Calculated properties

bare monoclinic ZrO2(-111), F atom (bonded to 3 Zr of the surface) of reacted CF2 (split into CF (on O and Zr) and F (on Zr)), coverage 0.75 per nm²
functional: r2SCAN ΔSCF on r2SCAN+rVV10 geometries
remark: its lab check passed, but had no case like this; other products may be lower
F 1s core ionization energy (relative to the vacuum level of the surface with no adsorbate, calibrated using one experimental peak): 688.98 eV

SiH3CH2CHCH2(ads) → SiH2CH2CHCH2(ads) + H(ads) on CoSi2(110) with mixed Co/Si termination
functional: optB88-vdW//rev-vdW-DF2
remark: not checked against measurements
ΔrE for separately adsorbed species: -0.75 eV

interstitial O at the asymmetric 52.2° grain boundary (3 -4 0)/(2 -11 10) (Σ75) in CsCl-type NiAl, site ranked 128 of 141 from the most stable by a learned potential, 0.81 solute atoms per nm²
functional: r²SCAN
remark: not checked against measurements; counted from an added atom in the bulk, though it's lower there on a host's site; may depend on the cell's size
segregation energy from an interstitial site in bulk NiAl (negative if bound): -0.13 eV

YCoGe2 (Cmcm)
functional: PBEsol + Boltzmann transport
remark: the same calculation in r2SCAN missed its lab check
phonon-limited electrical resistivity along a at 295 K: 17.8 μΩ cm
electron-phonon resistivity at 295 K along [010]: 59.9 μΩ cm
phonon-limited electrical resistivity along c at 295 K: 14.2 μΩ cm
average electrical resistivity over crystal directions at 295 K, phonon scattering only: 20.9 μΩ cm